Calculated properties

Zn at the Σ5 (310)[001] symmetric tilt grain boundary in bcc Mo, substituting for Mo 1.2 Å from the boundary plane, one solute atom per 0.78 nm² by DFT (r2SCAN) (remark: this method missed its lab check) -> solute segregation energy, referenced to a substitutional site in bulk Mo (negative values favour segregation) -0.36 eV